DFT results

Formula	Symmetry	System	Functional	Remark	Result
melt-quenched amorphous InGaZnO₄ (quench rate 3 K/ps)	-	Ga atom (bonded to 5 O at 1.87 to 2.13 Å) (the lower in coupling of 2 such), no defects, quench #3	LAK on r2SCAN geometries	such values missed their lab check; a learned potential made the glass	NQCC C_Q for Ga-71 -15.8 MHz
aqueous [Hf(C3H2O4)2(H2O)3]	-	pentagonal bipyramidal, singlet, ligand bound by 4 carboxyl O; ligand, in any protonation state: malonate	B3LYP-D4/C-PCM with 12 explicit outer waters	-	avg. d(Hf–O_carboxyl) 2.136 Å; average Hf–O distance to the coordinated water molecules 2.193 Å; number of hydrogen bonds donated to outer-sphere water molecules 6; number of hydrogen bonds accepted from outer-sphere water molecules 6
cubic diamond (C)	-	F substitutional (F_C)	G0W0@r2SCAN + r2SCAN relaxation energies	a lower state may be missing; the host's gap may be too narrow; not converged with the cell's size; not checked against measurements	(1+/0) level relative to the valence band maximum 2.00 eV
clean Cu(111)	-	reaction Ru(EtCp)2 → C14H17Ru* + H* (by C-H scission; Ru(EtCp)2 = bis(ethylcyclopentadienyl)ruthenium) at a full inhibitor layer of iodoethane (bound by EtI → C2H5* + I*; 2.7 per nm²), 1.48 nm² supercell, gas pressure 10 Pa	transition-state theory on r2SCAN+rVV10	not checked against measurements; assumes that the H is carried off; with estimated vibrations	log10 of the net rate per site in s⁻¹ at 150 °C, ignoring competing reactions -11.3; log10 of the net rate per site in s⁻¹ at 250 °C, ignoring competing reactions -9.3; log10 of the net rate per site in s⁻¹ at 350 °C, ignoring competing reactions -7.8
gas-phase dissociative electron attachment e⁻ + GeH3(OSiMe3) → GeH2(OSiMe3)⁻ + H	-	-	r2SCAN-D4//ωB97X-D3(BJ)	not checked against measurements	thermodynamic threshold (T = 0 K) 1.50 eV
Bi4 supported on H-capped Si(111), with a single H atom per top-layer Si atom	-	adsorption only, no surface reaction	HSE06+D3(BJ)//r2SCAN+rVV10	the same calculation in r2SCAN+rVV10 missed its lab check; the flat form isn't level	energy of the heaped or upright form less the flat-lying form -1.50 eV
gas-phase ion-pair dissociation e⁻ + CHF₂CHF₂ → CHF₂CF₂⁺ + H⁻ + e⁻	-	parent molecule: 1,1,2,2-tetrafluoroethane	CCSD(T)//ωB97X-D3(BJ)	not checked against measurements	thermodynamic threshold (T = 0 K) 12.60 eV
Ge-doped tetragonal Hf₀.₅Zr₀.₅O₂ (P42/nmc) with 6.25% of the cation sites substituted	-	fully relaxed, single Hf₁₅Zr₁₅Ge₂O₆₄ SQS	DFT (LDA)	not checked against measurements	shortest axis of the pseudocubic unit cell 5.006 Å; pseudocubic lattice parameter bpc, with apc ≤ bpc ≤ cpc 5.018 Å; longest pseudocubic axis 5.103 Å
O interstitial in 4:2:3 (In:Ga:Zn) amorphous In-Ga-Zn oxide	-	at a site where it rests at charge 0 as a peroxide ion, with O bonded to In at 2.12 Å, In at 2.20 Å, In at 2.55 Å, and O bonded to Zn at 1.94 Å, In at 2.18 Å, Ga at 2.23 Å, Fermi level at the conduction band minimum, against ½O2	DFT (r2SCAN)	a learned potential made the glass; not checked against measurements, and a related check on crystals missed; a single hole may be bound too weakly; one site in one model; includes a lasting rearrangement of the glass	charged-state formation energy (q = -1) 0.31 eV
Pca2₁ HfO₂	-	ε_biax = +3%, (011) film, monodomain, axes: 1 long, 3 along P (P = 0 in fluorite)	r2SCAN+rVV10	not checked against measurements	clamped-film piezoelectric coefficient d33,f along the film normal -3.25 pm/V
a-SiO₂ slab with 4.1 surface OH per nm²	-	isopropoxodimethylaluminium adsorbed on a full inhibitor layer of bis(dimethylamino)dimethylsilane (bound by SiMe2(NMe2)2 + H* → SiC4H12N* + C2H7N; 2.1 per nm²), less one molecule per cell,, 1.45 nm² supercell, gas pressure 10 Pa	transition-state theory on rev-vdW-DF2//r2SCAN+rVV10	not checked against measurements; one patch of a glass that a learned potential made; the reference layer relaxed to a lower form; the slab has a lower form; with estimated vibrations	log10 θ_mol,eq (fractional, non-reactive) at 250 °C -1.9
isolated neutral Li–B atom pair	-	lowest state found, referenced to the free atoms	scalar-relativistic r2SCAN	not checked against measurements	interaction energy at a separation of 0.05 Å 3294.3 eV; interaction energy at a separation of 0.07 Å 2136.3 eV; interaction energy at a separation of 0.1 Å 1313.6 eV; interaction energy at a separation of 0.125 Å 953.8 eV; interaction energy at a separation of 0.15 Å 726.0 eV; interaction energy at a separation of 0.2 Å 457.1 eV
one Nb atom on free-standing pristine monolayer h-BN	-	where it lands, in a periodic sheet of 72 atoms	r2SCAN+rVV10	-	highest occupied eigenvalue aligned to the electrostatic vacuum potential on the atom's side -3.51 eV; lowest unoccupied level relative to vacuum on the atom side -2.13 eV
interstitial H near the a-Al₂O₃/a-InGa₃Zn₂O₈ interface	-	distance to interface 1 = 6.4 Å, in a-InGa₃Zn₂O₈, CN(O) = 1 at q = +1, CN(Zn) = 2 at q = -1	hybrid DFT (HSE06)	one site in one model	M_tot (spin) for charge state +1 0.00 Bohr magnetons; shortest bond length of the H atom, to O, charge state +1 0.964 Å; IAO charge of the H atom, charge state +1 0.38 e
Ba-doped tetragonal (P42/nmc) HfO₂ with Ba on 3.12% of cation sites and compensating vacancies on 1.56% of O sites	-	film constrained in plane to the (111) net of the polar phase, biaxially strained by +3%, own lowest-energy orientation, alloy modeled by one Hf₃₁BaO₆₃ SQS	DFT (r2SCAN)	not checked against measurements; the tetragonal cell is distorted, and is tetragonal only on average	mean high-frequency relative permittivity 4.60
GaSb	F-43m	slip by 1/6[11-2] on (111), in the glide set, under 2% tensile biaxial strain in the plane	HSE06 on r2SCAN geometries	not checked against measurements; the cell has little or no gap	unstable stacking fault energy γ_usf with relaxation only normal to the slip plane 1058 mJ/m²; γ-surface energy at the full slip vector, atoms relaxed only perpendicular to the slip plane 55.0 mJ/m²
polar orthorhombic (Pca21) HfO2 with Ti on 6.25% of the cation sites	-	(111) film at -1% biaxial strain, one quasi-random Hf30Ti2O64 cell, uniform polarization reversal through the tetragonal structure	HSE06 on r2SCAN+rVV10 geometries	the tetragonal structure is distorted	computed band gap Eg (at the transition state) 4.99 eV
the gas-phase dissociative ionization e⁻ + SnEt3Cl → SnEt2Cl + C2H5⁺ + 2 e⁻	-	-	ωB97M-V//ωB97X-D3(BJ)	not checked against measurements	thermodynamic threshold (T = 0 K) 10.74 eV
Ir	Fm-3m	free-standing 0.39 nm thick (100) film, 2 atomic layers, 300 K, current along [011]	RPBE on rescaled r2SCAN geometries	not checked against measurements; the relaxation wasn't fully converged; functionals differ widely on its moments	Sharvin conductance per unit width with EF shifted by -0.2 eV 11.9 G₀/nm; Sharvin conductance per unit width with EF shifted by -0.1 eV 11.8 G₀/nm; Sharvin conductance per unit width with EF shifted by +0.1 eV 10.3 G₀/nm; Sharvin conductance per unit width with EF shifted by +0.2 eV 10.2 G₀/nm
β-Ga₂O₃	C2/m, No. 12	defect pair of Ga-site Mg and O-site C (Mg_Ga–C_O), charge-state-specific ground-state geometry	hybrid DFT (HSE06)	the pair may not be bound; not checked against measurements	hydrostatic strain-induced shift in formation energy for charge state q = -1 at ΔV/V = -1.5%, with EF at the valence band maximum 152 meV; hydrostatic strain-induced shift in formation energy for charge state q = -1 at ΔV/V = +1.5%, with EF at the valence band maximum -152 meV; strain-induced shift in formation energy under +2% in-plane biaxial strain on (001), q = -1, EF = E_VBM -716 meV; ΔEf (q = -1, EF = E_VBM) at -1% strain under uniaxial stress along [100] 139 meV; ΔEf (q = -1, EF = E_VBM) at +1% strain under uniaxial stress along [100] -136 meV
CHCHCHCHCH* + O* → CHCHCCHCH* + OH* on Mo(110)	-	-	harmonic transition-state theory on r2SCAN+rVV10//rev-vdW-DF2	the same calculation in rev-vdW-DF2 missed its lab check on barriers	base-10 logarithm of the per-site forward rate constant in s⁻¹ at 200 °C and unit coverages -0.6; base-10 logarithm of the per-site forward rate constant in s⁻¹ at 300 °C and unit coverages 1.8; base-10 logarithm of the per-site forward rate constant in s⁻¹ at 400 °C and unit coverages 3.5; log10 of the backward rate constant in site⁻¹ s⁻¹ at 300 °C and unit coverages 6.6
clean Ru(0001)	-	C atom (in CH3; bonded to 3 H, and to 3 Ru of the surface) of the adsorbed product of the step SiMe3* → SiMe2* + Me* (earlier: SiMe3(NMe2) dissociates at its bond to NMe2), adsorption density 0.99 nm⁻²	PBEsol ΔSCF on r2SCAN+rVV10 geometries	its lab check passed, but had no case like this; the product may have lower forms	C 1s BE (vs. EF, one-point calibration to experiment) 284.30 eV
α-Al₂O₃	-	defect pair of a missing O atom and Al-site Ge (v_O–Ge_Al), charge 0, spin 1/2, about C1 symmetry, nucleus: O with 3 Al at 1.81 to 1.92 Å, 2.31 Å from the atom with the most spin	PBEsol on HSE06 geometries	-	Fermi contact hyperfine coupling a_iso of ¹⁷O -25.4 MHz; ¹⁷O anisotropic HFCC A_aniso (A∥ = A_iso + 2A_aniso) -5.84 MHz; ¹⁷O quadrupole coupling constant 2.47 MHz; Voronoi spin population of the atom 0.039 electrons
interstitial O near the a-Al₂O₃/a-InGaZnO₄ interface	-	1.5 Å deep in the amorphous InGaZnO₄ measured from interface #1, number of bonds: 1 to O for charge +2 e, 1 to Al and 1 to Ga for charge -2 e	hybrid DFT (HSE06)	one site in one model; a metastable level; the glass itself may hold the carrier; includes a wider rearrangement of the stack; not converged with the cell's size; its depth differs with its charge; this method missed its lab check; includes rebonding	mass-weighted atomic displacement on charge capture or emission, ΔQ (0/-1) 29.7 amu^½ Å